Computed values

Calculations on a neutral Br vacancy in Cs2AgYBr6 (Fm-3m) (30-atom cell) with r²SCAN+rVV10 yield a total spin magnetic moment of the cell of 1 μ_B and a maximum local spin moment of 0.221 μ_B.

Calculations on phosphorus replacing silicon (PSi) (site 8 of 12) in GeSi₃ (P3m1) (1 in 48) with r2SCAN (remark: doubtful: the moment doesn't fit the electron count, so bands are partly filled on this k-mesh) yield a total spin magnetic moment of the cell of 0.778 μ_B and a maximum local spin moment of 0.036 μ_B.